Computed values

Compound  Space group  System  Functional  50% thermal conductivity accumulation frequency [cm^-1]  90% thermal conductivity accumulation frequency [cm^-1]
NbPd$_2$ intermetallic  Immm  at a temperature of 600 K  r2SCAN meta-GGA  105  167
rhodium niobium oxide RhNbO$_4$  I4$_1$md  at a temperature of 600 K  r2SCAN meta-GGA  82  246
Ag1 Ge1 S7 Y3  P6$_3$  at a temperature of 600 K  r2SCAN meta-GGA  47  97
Sr2Zr3O8  C2/m  at 300 K  r2SCAN meta-GGA  56  152
barium iron oxide BaFe$_4$O$_7$  P6$_3$/m  at a temperature of 600 K  r2SCAN+U  52  231
La6Sb4O12Te3  Fd-3m  at 300 K  r2SCAN meta-GGA  32  76
silver gold selenide AgAuSe$_4$  P2/c  at a temperature of 300 K  r2SCAN meta-GGA  24  61
S2 Te1 Y2  Immm  at a temperature of 300 K  r2SCAN+rVV10  64  166
neodymium tantalum oxide Nd$_3$TaO$_7$  C222$_1$  at a temperature of 300 K  r2SCAN meta-GGA  51  166
Cu1 Ho2 O14 S2 Te2  P-1  at a temperature of 600 K  r2SCAN meta-GGA  47  370
barium nickel niobium oxide Ba$_3$NiNb$_2$O$_9$  P-3m1  at a temperature of 600 K  r2SCAN+U  62  300
Cd2 Mg1 S1 Se2  Cmc2$_1$  at a temperature of 300 K  r2SCAN+rVV10  27  66
Ag3 C2 O6  P-1  at a temperature of 300 K  r2SCAN+rVV10  41  158
Ca4 N4 Si1  P2$_1$/c  at a temperature of 600 K  r2SCAN meta-GGA  64  242
calcium lanthanum indium telluride Ca$_2$LaInTe$_4$  P2/m  at a temperature of 300 K  r2SCAN+rVV10  38  78
Ba1 Ca2 O1 Sb2 Sr1  I4mm  at a temperature of 600 K  r2SCAN+rVV10  46  159